{"formula": "Mg2SO", "sg": "P4/mmm, tetragonal", "xc": "vdW-DF-C09", "formation energy [eV per atom]": -2.0}
{"formula": "Bi2CSe", "sg": "Cm", "xc": "SevenNet-l3i5 (machine-learned potential)", "remark": "doubtful: this method may have relaxed the cell to another structure than the given one", "formation energy [eV per atom]": 0.6}